First-principles data

Q: What does r2SCAN shifted to the HSE06 gap + spin-orbit coupling give for TlPt2S3 in R-3m, No. 166?
A: The refractive index at long wavelengths is 3.50, the electronic permittivity is 12.3, the refractive index at 589 nm is 4.34, the birefringence at long wavelengths is 0.211, the birefringence at 589 nm is 0.518 and the onset of direct absorption at 1 per μm is 1.38 eV.

Task: estimate the r²SCAN result for YNiSn2 in Immm.
Answer: electrons per atom (filled shells, Sn 5p) 2.9 and band centre from the Fermi level (filled shells, Sn 5p) -3.25 eV

Task: estimate the r²SCAN result for LaY2Sn in P4/mmm, No. 123.
Answer: reflectance (450 nm) 44 %, reflectance (550 nm) 53 %, reflectance (633 nm) 55 % and reflectance (650 nm) 56 %

Q: What does r2SCAN+U give for Sr2CoTiO6 in Fm-3m, No. 225?
A: The gap slope with pressure is -4.0 meV/GPa, the calculated gap slope with log volume is 0.74 eV, the calculated least direct gap slope with log volume is 0.74 eV, the log moment slope with log volume is 1.88 and the hydrostatic bulk modulus is 185 GPa.

Task: estimate the r²SCAN result for Ti4Nb3Pd in Pmmm.
Answer: electrons per atom (filled shells, Ti 3d) 2.8, band centre from the Fermi level (filled shells, Ti 3d) -1.35 eV, electrons per atom (filled shells, Nb 4d) 4.5, band centre from the Fermi level (filled shells, Nb 4d) -1.56 eV, electrons per atom (filled shells, Pd 4d) 9.2 and band centre from the Fermi level (filled shells, Pd 4d) -3.97 eV

Task: estimate the r2SCAN+rVV10 result for Rb2ZrTe3 in P2_1/c, No. 14.
Answer: bulk over shear modulus 2.45, longitudinal sound speed 2.32 km/s, transverse sound speed 1.19 km/s, mean sound speed 1.34 km/s, Debye temperature 118 K and minimum lattice thermal conductivity 0.23 W/(m K)

Task: estimate the r²SCAN result for BaHf2F11 in Ibam.
Answer: net magnetic moment 0.1 μB per atom

Task: estimate the r²SCAN result for CaCd3O4 in Pm-3m.
Answer: distance to the next valence band 0.00 eV

Task: estimate the r2SCAN+rVV10 result for K3Sr3GaSb4 in P6_3mc, No. 186.
Answer: nearest neighbours (Ga–Sb) 2.68 Å, nearest neighbours (K–Sb) 3.33 Å and nearest neighbours (Sr–Sb) 3.41 Å

Q: What does r2SCAN+rVV10 give for C16H20Mo6N6NiO22 in P-1, No. 2?
A: The hole mass (along b) is 3.4 m_e.

Q: What does r²SCAN give for Y2CoSn2 in C2/m?
A: The plasma frequency is 1.76 eV, the rms Fermi velocity is 2.58 ×10⁵ m/s, the resistivity times mean free path is 43.7 ×10⁻¹⁶ Ω m², the lowest plasma frequency is 1.53 eV, the highest plasma frequency is 2.08 eV and the resistivity times mean free path along best axis is 31.9 ×10⁻¹⁶ Ω m².

Task: estimate the r²SCAN result for Mg2Pt5Si in Pbam, No. 55.
Answer: resistivity times mean free path along worst axis 45.6 ×10⁻¹⁶ Ω m²